{"compound": "C dangling bond (backed by three Si, a C adatom over a second-layer C) with added NH2 near the interface of SiO2 on the polar faces of 4H-SiC", "system": "0.4 Å into the amorphous SiO2 from interface 1, the Si face, (0001), of 4H-SiC against SiO2", "method": "r2SCAN", "remark": "one site in one model; the passivant also bonds to other atoms; the defect moves or rebonds away from this site; this method missed its lab check", "N–H interatomic distance, q = +1 [Å]": 1.023, "nitrogen–hydrogen harmonic stretching wavenumber, charge state +1 [1/cm]": 3375, "anharmonic N-H stretch LVM frequency, charge state +1 [1/cm]": 3200, "harmonic N-D stretch wavenumber at charge state +1 [1/cm]": 2466, "anharmonic ν(N-D), q = +1 [1/cm]": 2373}
{"compound": "O vacancy with added NH near the interface of SiO2 on relaxed Si0.25Ge0.75(001)", "system": "0.0 Å into the amorphous SiO2 from interface 1", "method": "r2SCAN", "remark": "one site in one model; this method missed its lab check", "N–H interatomic distance, q = 0 [Å]": 1.020, "nitrogen–hydrogen harmonic stretching wavenumber, charge state 0 [1/cm]": 3426, "anharmonic N-H stretch LVM frequency, charge state 0 [1/cm]": 3268, "harmonic N-D stretch wavenumber at charge state 0 [1/cm]": 2503, "anharmonic ν(N-D), q = 0 [1/cm]": 2419}
{"compound": "nitrogen dangling bond with three Ga neighbours plus an added H atom, near the interface of Si3N4 grown on the polar faces of GaN", "system": "1.1 Å into the GaN from interface 2, the N face, (000-1), of GaN against Si3N4", "method": "r2SCAN", "remark": "one site in one model; this method missed its lab check", "N–H interatomic distance, q = 0 [Å]": 1.024, "nitrogen–hydrogen harmonic stretching wavenumber, charge state 0 [1/cm]": 3389, "anharmonic N-H stretch LVM frequency, charge state 0 [1/cm]": 3232, "harmonic N-D stretch wavenumber at charge state 0 [1/cm]": 2476, "anharmonic ν(N-D), q = 0 [1/cm]": 2392}
{"compound": "Si on Ga's site with added H near the interface of pseudomorphic Al0.25Ga0.75N on GaN(0001)", "system": "3.6 Å into the GaN from interface 1, the Ga face, (0001), of GaN against Al0.25Ga0.75N", "method": "r2SCAN", "remark": "one site in one model; the passivant doesn't stay bonded at the defect; this method missed its lab check", "N–H interatomic distance, q = +2 [Å]": 1.013, "nitrogen–hydrogen harmonic stretching wavenumber, charge state +2 [1/cm]": 3509, "anharmonic N-H stretch LVM frequency, charge state +2 [1/cm]": 3365, "harmonic N-D stretch wavenumber at charge state +2 [1/cm]": 2564, "anharmonic ν(N-D), q = +2 [1/cm]": 2486}